Calculated properties

a-Ga-Zn-O (cation ratio Ga:Zn = 2:1), O atom (bonded to 2 Ga at 1.83 to 1.86 Å), defect-free, melt-quenched sample 6 by DFT-r2SCAN (remark: such values missed their lab check; a learned potential made the glass) => C_Q (e²qQ/h) of ¹⁷O -3.78 MHz, quadrupole asymmetry parameter η 0.86
ZrO₂ (orthorhombic, Pca21, polar) with 3.12% of the anions replaced by Se, fully relaxed Zr₃₂O₆₂Se₂ supercell, single-domain, x_1 along the long axis and x_3 along P, with P referenced to fluorite by r²SCAN+rVV10 (remark: not checked against measurements) => piezoelectric coefficient e33 -1.87 C/m2, piezoelectric coefficient e31 -1.44 C/m2, piezoelectric coefficient e32 -2.40 C/m2, piezoelectric coefficient e15 -0.24 C/m2, piezoelectric coefficient e24 0.60 C/m2
gas-phase ligand exchange TiCpCl3 + SiH3N(CH3)2 → Ti(N(CH3)2)CpCl2 + SiH3Cl by r²SCAN-D4//ωB97X-D3(BJ) (remark: not checked against measurements) => 298 K reaction enthalpy 2.0 kJ/mol
Si vacancy near the SiO₂/Si₀.₇₅Ge₀.₂₅(110) interface (Si₀.₇₅Ge₀.₂₅ strained to Si), in the Si₀.₇₅Ge₀.₂₅, 0.8 Å away from interface 1, site bonded to 1 oxygen and 3 silicon atoms by TASK (remark: one site in one model; includes a wider rearrangement of the stack; a charge may be bound only by the small cell; the same calculation in HSE06 missed its lab check) => E_t − E_v (0/-1), Si₀.₇₅Ge₀.₂₅ 0.27 eV
intermediate in the aqueous oxidation of the Si-Si bond of SiH2-Si on an edge of a ten-atom cage cut from silicon and capped with H, as on a (100) face (a cluster model of silicon) by H2O2 with NH3, 3 further explicit waters, etchant at 1 mol/L, its parts already together, multistep oxidation; at this point: adduct by ωB97M-V/SMD//B3LYP-D4 => Wiberg bond order (WBO) of the silicon–silicon bond to the leaving group 0.92, IAO atomic charge at the Si centre 0.50 e, IAO charge on the leaving Si -0.01 e, Wiberg bond order of the new Si–O bond 0.34
Br-adsorbed Mo(100) (θ = 15.2 Br/nm², initially adsorbate-free surface), reaction Br(g) → Br(surface), lateral cell area of 0.79 nm² by rev-vdW-DF2//r²SCAN+rVV10 (remark: r2SCAN+rVV10 missed its lab check; a rebuilt layer, which a real surface needn't reach; r2SCAN+rVV10's magnetism here may be an artefact) => average reaction energy from zero to this coverage -3.01 eV
hydroxylated α-Al₂O₃(0001) surface with 15.3 bridging OH groups per nm², C atom (in a molecule with no bond to the surface; bonded to 3 H and Si; one of 3 alike) of intact adsorbed SiMe3(OMe), surface coverage 0.73 nm⁻² by HSE06 ΔSCF on r²SCAN+rVV10 geometries (remark: its lab check passed, but had no case like this) => C 1s binding energy (referenced to the vacuum level of the adsorbate-free surface, calibrated to one measured line) 289.03 eV
amorphous phase of In-Ga-Zn-O with 1:3:6 cation stoichiometry, Zn atom (bonded to 4 O; 2.86 Å from the defect) at an O vacancy (charge +2; the missing O was bonded to 4 Zn; nearest metals Zn at 2.1 Å, Zn at 2.6 Å, Zn at 2.8 Å, Zn at 2.9 Å and Ga at 3.5 Å) by HSE06 on r²SCAN geometries (remark: such values missed their lab check; a learned potential made the glass) => ⁶⁷Zn quadrupole coupling C_Q (eQV_zz/h) 35.8 MHz